Calculated properties

Q: What does HSE06-D3(BJ)//r2SCAN+rVV10 with a ωB97M-V cluster correction give for the etch step (*O)ZrF3 + HCl(g) → *OH + ZrClF3(g) (HCl breaking the last Zr-O back bond; once the site has reacted with 2 HF; Zr in place of the reacting Si atom; the site also has a dative bond to *OH) on α-cristobalite SiO2(101) surface with 4.9 single silanols/nm² (1.63 nm² surface cell) (remark: not checked against measurements)?
A: The E_ads = E(surface + reactant) − E(surface) − E(reactant) is -0.32 eV, the energy of reaction for infinitely separated reactants and products is 1.31 eV, the energy change on forming the adsorbed products from the separated reactants is -0.28 eV and the desorption energy of the gas-phase product is 1.59 eV.

Q: What does rev-vdW-DF2//r2SCAN+rVV10 give for the reaction SnH4(g) + H* → SnH3* + H2(g) (exchange with a surface group; the two bonds swap partners) at a surface Ge atom on H-terminated Ge(001)-(2×1) (2.56 nm² surface cell) (remark: not checked against measurements)?
A: The adsorption energy before reaction, E(adsorbed) − E(separated) is -0.21 eV, the E_rxn (separated products vs. separated reactants) is -0.69 eV, the pre-desorption reaction energy, from separated reactants to adsorbed products is -0.71 eV and the E_des of the gaseous product is 0.02 eV.

Q: What does HSE06-D3(BJ)//r2SCAN+rVV10 give for the reaction Si-H* + BEt3 → Si-BEt2* + C2H6 (ligand exchange on a hydrogen-ended surface) on Si(100)-(2×1), with one H on each dimer atom (1.18 nm² cell) (remark: not checked against measurements)?
A: The E(pre-reaction complex) − E(surface) − E(gas-phase reactant) is -0.57 eV, the energy of reaction ΔEr (reactants and products both separated) is -0.41 eV, the overall reaction energy at the most favourable site found (isolated reactants → isolated products) is -0.47 eV, the pre-desorption reaction energy E_rxn (vs. separated reactants) is -0.62 eV and the desorption energy E_des of the gaseous product is 0.22 eV.